First-principles data

chlorinated monoclinic HfO2(-111), with 2.3 terminal Cl and 6.9 bridging Cl per nm², reaction Cl* + aniline → NHPh* + HCl, 1.31 nm² cell | HSE06-D3(BJ)//r²SCAN+rVV10 (remark: r2SCAN+rVV10 missed its lab check on barriers; a lower path may exist; includes the strain of a crowded layer; the saddle may be that of another motion) | ΔE‡ (from the adsorbed state): 1.44 eV | saddle-point energy relative to the isolated reactants: 0.69 eV
bare W(110), reaction MoOF4 → MoF4* + O* at a full inhibitor layer of butanethiol (bound by BuSH → C4H9S* + ½ H2; 6.1 per nm²), 1.48 nm² cell, gas at 10 Pa | transition-state theory on optB88-vdW//r²SCAN+rVV10 (remark: not checked against measurements; from a constrained structure, not a true saddle; the adsorbed precursor is ionized, so this holds only at about one per cell; the inhibitors move aside, over an unknown barrier; the top may be a constrained point on the way into the layer; with estimated vibrations) | log10 of the net turnover frequency in s⁻¹ at 250 °C, neglecting competing reactions: -8.1 | log10 of the net turnover frequency in s⁻¹ at 400 °C, neglecting competing reactions: -6.3 | log10 of the net turnover frequency in s⁻¹ at 550 °C, neglecting competing reactions: -5.2